DFT results

| Compound | Space group | Case | Method | Theoretical lowest direct bandgap [eV] | experiment |
|---|---|---|---|---|---|
| Ag2 Hg1 S4 Sn1 | Ama2, #40 | - | HSE06 hybrid DFT | 0.676 | Ag2 Hg1 S4 Sn1 (wurtzite-stannite, Pmn21): band gap 1.32 eV |
| C6 Cl2 N2 S4 | P21/c, #14 | (001) biaxial strain, ε = +2.4% | DD-PBE0 | 2.192 | - |